{"compound": "SeBr₃", "space_group": "Cm", "system": "at 3 GPa", "method": "HSE06+D3", "computed smallest direct gap [eV]": 2.262}